Calculated properties

A missing O atom complexed with a Ge-on-Zr substitution in baddeleyite (ZrO2) (charge -1, spin 1/2, on the O site with 3 Zr at a mean 2.09 Å, about C1 symmetry, nucleus: Zr with 6 O at 2.03 to 2.19 Å, 3.5 Å from the atom with the most spin) was studied in HSE06, where its quadrupole coupling eQVzz/h of ⁹¹Zr equals -67.0 MHz, its field-gradient asymmetry η equals 0.36, its net spin on the atom (in its Voronoi cell) equals 0.076 electrons, its net s spin on the atom (in its PAW sphere) equals 0.007 electrons, its net p spin on the atom (in its PAW sphere) equals 0.003 electrons and its net d spin on the atom (in its PAW sphere) equals 0.027 electrons. N on O's site in ZrSiO4 in I41/amd (charge +2, spin 1/2, about C1 symmetry, nucleus: Zr with 7 O at 2.02 to 2.45 Å and 1 N at 2.21 Å, 2.21 Å from the atom with the most spin) was studied in DD-PBE0 on HSE06 geometries (remark: a lower, rearranged state exists), where its quadrupole coupling eQVzz/h of ⁹¹Zr equals -28.5 MHz and its net spin on the atom (in its Voronoi cell) equals -0.008 electrons. Within r2SCAN on HSE06 geometries, a Sr-on-Hf substitution complexed with a N-on-O substitution in ordered Hf0.5Zr0.5O2 in Pc, #7 (polar orthorhombic phase, Hf and Zr in alternate (001) planes, charge +2, spin 1/2, on the O site with 2 Hf and 1 Zr at a mean 2.11 Å, about C1 symmetry, nucleus: Zr with 6 O at 1.99 to 2.48 Å and 1 N at 2.23 Å, 2.23 Å from the atom with the most spin) is found to have a quadrupole coupling eQVzz/h of ⁹¹Zr of 71.6 MHz and a net spin on the atom (in its Voronoi cell) of 0.018 electrons. A Zr-on-Hf substitution complexed with a Ti-on-Hf substitution in monoclinic HfO2 in P21/c, #14 (charge -1, spin 1/2, about C1 symmetry, nucleus: Zr with 7 O at 2.03 to 2.29 Å, part of the defect, 3.85 Å from the atom with the most spin) was studied in r2SCAN on HSE06 geometries (remark: not checked against measurements), where its quadrupole coupling eQVzz/h of ⁹¹Zr equals -29.0 MHz.